Formula & Space group & Case & Theory & Remark & Result \\
\hline
barium ruthenium iridium germanide (BaRuIrGe₂) & #119 & - & PBEsol & - & mean density of states in a window of roughly ±0.2 eV centred on EF 0.382 states/eV per atom; G_Hill 56.40 GPa; E_VRH 137.3 GPa; second-order elastic constant C11 185.7 GPa; second-order elastic constant C12 75.30 GPa; second-order elastic constant C13 47.50 GPa \\
Ti₂TaAl₅ intermetallic & #47 & - & vdW-DF-cx & - & mean density of states in a window of roughly ±0.2 eV centred on EF 0.411 states/eV per atom \\
MgScCuSn intermetallic & #216 & - & HISS & doubtful & mean density of states in a window of roughly ±0.2 eV centred on EF 0.337 states/eV per atom; mean Fermi velocity ⟨vF⟩ 5.057 10⁵ m/s \\
strontium barium copper arsenide (SrBaCu₂As₂) & #164 & - & r²SCAN+SOC & - & mean density of states in a window of roughly ±0.2 eV centred on EF 0.097 states/eV per atom \\
hafnium silicide (HfSi) & #63 & - & PBEsol & - & mean density of states in a window of roughly ±0.2 eV centred on EF 0.251 states/eV per atom; polarization-averaged intraband plasma energy 3.828 eV; ⟨ρλ⟩ (orientational average) 22.78 10⁻¹⁶ Ω m² \\
scandium tin nitride (ScSnN) & #187 & - & r²SCAN-L & - & mean density of states in a window of roughly ±0.2 eV centred on EF 0.281 states/eV per atom \\
barium tantalum tin oxide (Ba₂TaSnO₆) & #123 & +1.5% uniaxial strain along [110] & WC & - & mean density of states in a window of roughly ±0.2 eV centred on EF 0.102 states/eV per atom; energy relative to the unstrained structure 2.032 meV atom⁻¹; applied uniaxial stress (σ > 0 for tension) 3.121 GPa \\
Ti₂Pb intermetallic & #194 & - & vdW-DF3-opt2 & doubtful: the average over energy may be far from the value at the Fermi level itself, and can even change the other way & mean density of states in a window of roughly ±0.2 eV centred on EF 0.798 states/eV per atom \\
Si3C & P3m1 & at 5 GPa & r2SCAN & - & mean density of states in a window of roughly ±0.2 eV centred on EF 0.204 states/eV per atom; mean Fermi velocity ⟨vF⟩ 5.445 10⁵ m/s; polarization-averaged intraband plasma energy 3.477 eV; ab-plane unscreened plasma frequency 3.897 eV; ωp ∥ c 2.427 eV; ⟨ρλ⟩ (orientational average) 23.76 10⁻¹⁶ Ω m² \\
Zn₂Sn intermetallic & #225 & - & HSE06 & - & mean density of states in a window of roughly ±0.2 eV centred on EF 0.210 states/eV per atom; mean Fermi velocity ⟨vF⟩ 12.35 10⁵ m/s; G_Hill 9.15 GPa; E_VRH 25.95 GPa; second-order elastic constant C11 58.65 GPa; second-order elastic constant C12 49.45 GPa \\
ZrGaCd₂ intermetallic & #139 & on the lattice of ZrGaTl2 & PBEsol & - & mean density of states in a window of roughly ±0.2 eV centred on EF 0.856 states/eV per atom; mean Fermi velocity ⟨vF⟩ 4.092 10⁵ m/s \\
In4SSe3Te2 & R3m & on the lattice of Sb4SSe3Te2 & PBEsol+D3(BJ) & - & mean density of states in a window of roughly ±0.2 eV centred on EF 0.231 states/eV per atom \\
Al₂Ga₂Cd₃ZnCa₂ & #5 & +2.25% shear strain between [001] and [010] & N12 & - & mean density of states in a window of roughly ±0.2 eV centred on EF 0.315 states/eV per atom; energy relative to the unstrained structure 1.113 meV atom⁻¹; τ 0.778 GPa \\
Ag₂Al₅ intermetallic & #12 & - & r²SCAN+rVV10 & - & mean density of states in a window of roughly ±0.2 eV centred on EF 0.307 states/eV per atom \\
AuSn₂ intermetallic & #166 & - & SOGGA & - & mean density of states in a window of roughly ±0.2 eV centred on EF 0.495 states/eV per atom; mean Fermi velocity ⟨vF⟩ 9.588 10⁵ m/s \\
iridium indium boride (Ir₂In₂B) & #71 & at 4.5 GPa & WC & - & mean density of states in a window of roughly ±0.2 eV centred on EF 0.317 states/eV per atom \\
CdHfNAs & #166 & - & LDA & - & mean density of states in a window of roughly ±0.2 eV centred on EF 0.396 states/eV per atom \\
NiAu₂In₄ intermetallic & #166 & - & MS1 & - & mean density of states in a window of roughly ±0.2 eV centred on EF 0.402 states/eV per atom \\
Ti₂TaPd intermetallic & #123 & - & r2SCAN & - & mean density of states in a window of roughly ±0.2 eV centred on EF 0.807 states/eV per atom; mean Fermi velocity ⟨vF⟩ 4.142 10⁵ m/s; polarization-averaged intraband plasma energy 5.285 eV; ab-plane unscreened plasma frequency 5.916 eV; ωp ∥ c 3.713 eV; ⟨ρλ⟩ (orientational average) 8.518 10⁻¹⁶ Ω m² \\
Ru₃CuAl₄ intermetallic & #47 & - & r2SCAN & - & mean density of states in a window of roughly ±0.2 eV centred on EF 0.228 states/eV per atom \\
CaAgCu₄ intermetallic & #216 & - & vdW-DF3-opt2 & - & mean density of states in a window of roughly ±0.2 eV centred on EF 0.484 states/eV per atom \\
titanium hafnium niobium carbide (TiHf₂Nb₃C₃) & #146 & - & r²SCAN+SOC & - & mean density of states in a window of roughly ±0.2 eV centred on EF 0.950 states/eV per atom \\
VRu₂Zn intermetallic & #123 & -0.5% uniaxial strain along [110] & HSE06 & - & mean density of states in a window of roughly ±0.2 eV centred on EF 0.469 states/eV per atom; mean Fermi velocity ⟨vF⟩ 4.722 10⁵ m/s; energy relative to the unstrained structure 0.310 meV atom⁻¹; applied uniaxial stress (σ > 0 for tension) -1.591 GPa \\
Ti5Co & Cmmm & - & SOGGA & - & mean density of states in a window of roughly ±0.2 eV centred on EF 1.334 states/eV per atom \\
Pd7Ni & Fm-3m & - & LDA & - & mean density of states in a window of roughly ±0.2 eV centred on EF 1.911 states/eV per atom; spin polarization ratio near the Fermi energy -26.71 %; largest atomic spin magnetic moment 0.848 μB \\
V₃Nb₃Pt₂ intermetallic & #155 & - & LAK & doubtful: the average over energy may be far from the value at the Fermi level itself, and can even change the other way & mean density of states in a window of roughly ±0.2 eV centred on EF 1.326 states/eV per atom \\
Zr₄CN & #65 & - & PBEsol & - & mean density of states in a window of roughly ±0.2 eV centred on EF 0.638 states/eV per atom; G_Hill 92.50 GPa; E_VRH 236.2 GPa; Poisson's ratio from the Hill-averaged bulk and shear moduli 0.277; aggregate compressional wave velocity VP 6.694 km s⁻¹; transverse acoustic velocity vT in polycrystalline form 3.719 km s⁻¹ \\
Sc2TiO & Cmmm & - & HSE06 & - & mean density of states in a window of roughly ±0.2 eV centred on EF 0.504 states/eV per atom; mean Fermi velocity ⟨vF⟩ 4.016 10⁵ m/s \\
ZrTiTe4 & P2/m & -1.2% biaxial strain in the (100) plane & HSE06+D3(BJ) & doubtful & mean density of states in a window of roughly ±0.2 eV centred on EF 0.256 states/eV per atom \\
WMo intermetallic & #11 & - & r2SCAN & - & mean density of states in a window of roughly ±0.2 eV centred on EF 0.480 states/eV per atom; mean Fermi velocity ⟨vF⟩ 7.784 10⁵ m/s; polarization-averaged intraband plasma energy 7.907 eV; ⟨ρλ⟩ (orientational average) 7.345 10⁻¹⁶ Ω m²; relative total energy (Cmmm phase taken as zero) 1.18 meV atom⁻¹ \\
Ba2Pb2As2O & I4/mmm & - & HSE06 & - & mean density of states in a window of roughly ±0.2 eV centred on EF 0.059 states/eV per atom; G_Hill 27.42 GPa; E_VRH 68.86 GPa; second-order elastic constant C11 100.6 GPa; second-order elastic constant C12 26.38 GPa; second-order elastic constant C13 21.57 GPa \\
titanium phosphide (TiP) & #225 & - & r2SCAN & - & mean density of states in a window of roughly ±0.2 eV centred on EF 0.641 states/eV per atom; mean Fermi velocity ⟨vF⟩ 5.351 10⁵ m/s \\